Mg₅ZnO₆ (C2/m) by DFT-PBE -> formation energy from the elements -2.49 eV atom⁻¹
niobium-germanium (Pm3̄m) by SCAN -> formation energy from the elements -0.26 eV atom⁻¹
Mn₃PtN (P4̄m2) by DFT-PBEsol -> formation energy from the elements -0.45 eV atom⁻¹
HfTa₂NbO₈ (Imm2) by DFT (r2SCAN) -> formation energy from the elements -3.06 eV atom⁻¹
ordered Hf₀.₅Ti₀.₅Si₂ (Amm2) by MS2 (remark: doubtful: it includes the strain energy of another functional's geometry) -> formation energy from the elements -0.44 eV atom⁻¹
BAs (P63/mmc) by rev-vdW-DF2 -> formation energy from the elements 0.42 eV atom⁻¹
In₂Ga₂P₃Sb (Amm2) by MACE-MPA-0 (machine-learned potential) -> formation energy from the elements -0.22 eV atom⁻¹
gamma-lithium boron nitride by DFT-PBEsol -> formation energy from the elements -0.90 eV atom⁻¹ [observed: Li3BN2 (phase not stated): formation enthalpy = -534.5 kJ/mol (298 K, oxide melt solution calorimetry)]